Computed values

Within r²SCAN+rVV10, a CaGeN2(001) [I-42d]/Ga2AsP(001) [P-4m2] [zincblende (100)] junction is found to have an ideal work of separation (W_sep) of 1.77 J/m2, a shortest interfacial contact distance of 1.85 angstrom and an interface dipole of -0.857 eV.

R-3m NaRhO2(10-11) on Cmcm CaSO4(001), fit 2 was studied in r²SCAN+rVV10, where its ideal work of separation (W_sep) equals 0.368 J/m2, its shortest interfacial contact distance equals 2.19 angstrom and its interface dipole equals -0.620 eV.

a MoO2(100) [P42/mnm]/PrOI(001) [P4/nmm] junction was studied in r²SCAN+rVV10, where its shortest interfacial contact distance equals 3.27 angstrom and its interface dipole equals 0.102 eV.

Within r²SCAN+rVV10, Fm-3m YN(100) on Fm-3m PrN(100) is found to have an ideal work of separation (W_sep) of 0.671 J/m2, a shortest interfacial contact distance of 2.57 angstrom and an interface dipole of 0.0697 eV.

ZrNI on MoSe2 was studied in r²SCAN+rVV10 with HSE06 band edges (remark: this method failed a lab check: barrier for holes), where its valence band offset (MoSe2 relative to ZrNI) equals -0.225 eV.

Within r²SCAN+rVV10, a LaSeF(0001) [P63/mmc]/YSF(0001) [P63/mmc] junction, lattice match 3 is found to have an ideal work of separation (W_sep) of 1.61 J/m2, a shortest interfacial contact distance of 2.25 angstrom and an interface dipole of -2.71 eV.

Within HSE06 + spin-orbit coupling, the GaN–In0.3125Al0.1875Ga0.5N heterointerface, (0001) orientation, at the in-plane lattice constant of In0.25Ga0.75N is found to have a conduction band offset (In0.3125Al0.1875Ga0.5N relative to GaN) of -0.457 eV, a calculated energy gap of GaN of 2.83 eV and a calculated energy gap of In0.3125Al0.1875Ga0.5N of 2.34 eV.

Within r²SCAN+rVV10, I4/mcm Ta2Ni(211) on I4/mmm Y2BiO2(001) is found to have an ideal work of separation (W_sep) of 2.88 J/m2, a shortest interfacial contact distance of 2.62 angstrom and a work function difference (Ta2Ni minus Y2BiO2) of -0.243 eV.

a Ru5Si3(010) [Pbam]/WN(10-10) [P-6m2] junction was studied in r²SCAN+rVV10, where its ideal work of separation (W_sep) equals 2.33 J/m2, its shortest interfacial contact distance equals 1.84 angstrom and its work function difference (Ru5Si3 minus WN) equals -0.514 eV.

Within r²SCAN+rVV10, a ZnGa2O4(111) [Fd-3m]/ScAl3N4(010) [Cm] [wurtzite (11-20)] junction is found to have an ideal work of separation (W_sep) of 2.36 J/m2, a shortest interfacial contact distance of 1.82 angstrom and an interface dipole of 0.234 eV.

Within r²SCAN+rVV10, monolayer SnO on a Sb(0001) electrode is found to have an unrelaxed work of adhesion of 0.299 J/m2, an interface distance d of 2.99 angstrom, a WF of the contact of 4.21 eV and a ΔE_vac on adding the sheet of -0.251 eV.

Within r²SCAN+rVV10 with HSE06 band edges, I222 Ag2BaSnS4(010) on Fd-3m Ge(111) is found to have a valence band offset (Ag2BaSnS4 relative to Ge) of -0.480 eV and a conduction band offset (Ag2BaSnS4 relative to Ge) of 0.169 eV.